{"formula": "Ca19Ag8N7", "sg": "Fm-3m", "case": "(311) surface, ending in Ca2Ag (out of Ca7Ag) over N, Ag, 5 Ca (out of Ca7Ag) and 2 N", "xc": "r2SCAN", "work function Φ [eV]": 2.97}
{"formula": "(01-12)-oriented Ni3In2S2 shandite surface", "case": "terminated by NiIn2 over S", "xc": "r2SCAN", "work function Φ [eV]": 4.28}